a-Si₃N₄ slab terminated by NH₂ (4.3 nm⁻²) and NH (4.3 nm⁻²), reaction N-H* + MoO2Cl2 → N-MoO2Cl* + HCl at a full inhibitor layer of benzotriazole (bound by benzotriazole + NH2* → C6H4N3* + NH3; 3.4 per nm²), lateral cell area: 1.16 nm² by rev-vdW-DF2//r2SCAN+rVV10 (remark: not checked against measurements; a higher saddle may lie on the way; an unconfirmed saddle; its edge-sharing tetrahedra may be unusually reactive; one patch of a glass that a learned potential made; the slab has a lower form) -> apparent barrier (transition state vs. separated reactants) 1.11 eV, activation energy E_a referenced to the adsorbed state 1.69 eV
OH-terminated α-cristobalite SiO₂(101) bearing 4.9 single Si–OH groups per square nanometer, C atom (in C2F3O2; bonded to 3 F and C) of the adsorbed product of the step OH* + CF3COOH → O2CCF3* + H2O, surface coverage 0.61 nm⁻² by r2SCAN on r2SCAN+rVV10 geometries (remark: the product may have lower forms) -> ground-state QTAIM charge of C 1.89 e, final-state Bader charge of C, including the core-hole charge 0.94 e, ΔN_Bader of the adsorbate (core-hole state minus ground state, overestimates charge transfer) 0.08
Al at the coincidence interface of Cu(111) with Ti-terminated TiN(111), one solute atom per 0.66 nm², matched at 4:3 surface cells, rotated by 30°, TiN strained by -2.4% and -2.4% by DFT (PBEsol) (remark: the same calculation in r2SCAN missed its lab check; an idealized interface, with no sites tried inside the TiN; the conductor would break within itself first) -> ΔW_sep per solute atom (Rice-Wang), solute on the TiN fracture surface, negative for embrittlement 0.93 eV
bare α-Al2O3(1-102), recoil ejection of O from the surface, kick along the outward normal to the O atom, which has 3 O-Al bonds to the surface and is outermost, 1.22 nm² cell at 0 K, one trajectory after a recoil of 11.69 eV by r2SCAN molecular dynamics -> restoring force on the oxygen atom at t = 58.03 fs 0.51 eV/Å, restoring force on the oxygen atom at t = 73.91 fs 0.28 eV/Å